Task: estimate the DFT-r2SCAN result for SrMg6Ga2 in P4/mmm.
Answer: density of states within about 0.4 eV of the Fermi level 0.352 states/eV per atom

Q: What does DFT-HSE06 give for PtCuTe<sub>4</sub> in P2/m?
A: The density of states within about 0.4 eV of the Fermi level is 0.360 states/eV per atom.